* Nb adatom on free-standing graphene with a 21.8° tilt grain boundary of pentagon-heptagon pairs, at its final position after adsorption: r2SCAN+rVV10 (remark: the spin state depends on the k-mesh) m_Hirshfeld(Nb) 1.23 μ_B, total magnetisation 1 μ_B